Formula; Functional; Remark; Standard deviation over samples of the long-range migration barrier from the deepest site (charge +1) [eV]
H interstitial in 3:1:2 (In:Al:Zn) amorphous In-Al-Zn oxide; DD-PBE0; "a learned potential made the glass; the activation energy is too high, to judge by measurements on In-Ga-Zn oxides"; 0.16
H interstitial in 4:1:1 (In:Sn:Zn) amorphous In-Sn-Zn oxide; DD-PBE0; "a learned potential made the glass; the activation energy is too high, to judge by measurements on In-Ga-Zn oxides"; 0.15
H interstitial in 3:1:2 (In:W:Zn) amorphous In-W-Zn oxide; HSE06 (relaxed in HSE06); "a learned potential made the glass; the activation energy is too high, to judge by measurements on In-Ga-Zn oxides"; 0.16